First-principles data

Task: estimate the r2SCAN meta-GGA result for 6H-SiC(000-1) contacted by ErSb.
Answer: interface energy per unit area 1.65 J m-2

Q: What does r²SCAN with HSE06 band edges give for Ge(111) contacted by La$_{3}$In (remark: this method failed its lab check)?
A: The barrier height Φ$_{Bn}$ is 0.22 eV and the barrier height Φ$_{Bp}$ is 0.43 eV.

Q: What does r²SCAN+rVV10 give for the W$_{2}$B(101)/Rh(111) interface (remark: this method failed its lab check)?
A: The ideal work of separation (W$_{sep}$) is 5.45 J m-2, the work of adhesion (limited to the metal's work of cohesion) is 5.34 J m-2 and the equilibrium wetting angle θ$_{eq}$ is 0 deg.

Q: What does r²SCAN+rVV10 give for a film of PbTe(110) (Fm-3m) on GaP(110) (F-43m)?
A: The separation work is 0.55 J m-2, the minimum interfacial distance is 2.69 Å and the interface dipole barrier is -0.85 eV.

Q: What does r²SCAN with HSE06 band edges give for NiSi on Si(111), with segregated N (remark: this method failed its lab check)?
A: The barrier height Φ$_{Bn}$ is 0.54 eV and the barrier height Φ$_{Bp}$ is 0.57 eV.

Q: What does HSE06 with spin–orbit coupling give for the junction between AlAsP (P content 93.75%) and GaAs, coherently strained to (110)-oriented GaAs?
A: The conduction-band edge of GaAs above that of AlAs$_{0.0625}$P$_{0.9375}$ is 0.171 eV, the valence-band edge of AlAs$_{0.0625}$P$_{0.9375}$ above that of GaAs is -0.884 eV, the calculated bandgap of AlAs$_{0.0625}$P$_{0.9375}$ is 2.017 eV and the calculated bandgap of GaAs is 1.304 eV.

Q: What does HSE06 with spin–orbit coupling give for InAs0.4375P0.5625/In0.9375Ga0.0625P on InP(001)?
A: The conduction-band edge of In$_{0.9375}$Ga$_{0.0625}$P above that of InAs$_{0.4375}$P$_{0.5625}$ is 0.201 eV, the valence-band edge of InAs$_{0.4375}$P$_{0.5625}$ above that of In$_{0.9375}$Ga$_{0.0625}$P is 0.268 eV, the calculated bandgap of InAs$_{0.4375}$P$_{0.5625}$ is 0.896 eV and the calculated bandgap of In$_{0.9375}$Ga$_{0.0625}$P is 1.365 eV.

Task: estimate the r²SCAN+rVV10 with HSE06 band edges result for P21/c Ag2SiS3(10-1) on P63/mmc MoSe2(0001).
Answer: valence-band edge of Ag$_{2}$SiS$_{3}$ above that of MoSe$_{2}$ -0.81 eV and conduction-band edge of Ag$_{2}$SiS$_{3}$ above that of MoSe$_{2}$ 0.29 eV

Q: What does r²SCAN+rVV10 give for a two-layer HfS$_{2}$ slab?
A: The normal interface stiffness (K$_{nn}$) is 59.6 GPa/nm, the interfacial shear stiffness is 16.2 GPa/nm and the interlayer gap measured between outermost atom centers is 3.025 Å.

Q: What does r²SCAN+rVV10 give for a film of BaWO$_{4}$(101) (I4$_{1}$/a) on HfO$_{2}$(010) (Pbca)?
A: The separation work is 1.20 J m-2, the minimum interfacial distance is 2.03 Å and the interface dipole barrier is -2.85 eV.

Q: What does r²SCAN+rVV10 with HSE06 band edges give for F-43m CuBr(110) on I-42d ZnSnP2(110) (remark: not checked against measurements)?
A: The valence-band edge of CuBr above that of ZnSnP$_{2}$ is -0.22 eV and the conduction-band edge of CuBr above that of ZnSnP$_{2}$ is 0.25 eV.

Task: estimate the r2SCAN meta-GGA result for Si(001) contacted by α-FeSi$_{2}$, with interfacial F.
Answer: interface energy per unit area 0.14 J m-2

Q: What does r²SCAN+rVV10 with HSE06 band edges give for the PtSe$_{2}$(0001) (P-3m1)/Cu$_{2}$GeS$_{3}$(010) (Cc) contact (remark: this method failed a lab check: a barrier's change between two metals on one substrate)?
A: The barrier height Φ$_{Bn}$ is 0.41 eV and the barrier height Φ$_{Bp}$ is 0.82 eV.

Q: What does r2SCAN meta-GGA give for GaAs(110) contacted by MoSi$_{2}$?
A: The interface energy per unit area is 1.83 J m-2.

Task: estimate the HSE06 hybrid DFT result for the AgGaTe$_{2}$(110) (I-42d)/InGaSb$_{2}$(112) (P-4m2) [zincblende (110)] interface, lattice match 2 (remark: not checked against measurements).
Answer: valence-band edge of AgGaTe$_{2}$ above that of InGaSb$_{2}$ -0.55 eV and conduction-band edge of AgGaTe$_{2}$ above that of InGaSb$_{2}$ 0.40 eV

Q: What does r²SCAN+rVV10 give for the ZnO(10−10)/Pb(111) interface?
A: The equilibrium interface separation d$_{eq}$ is 2.42 Å.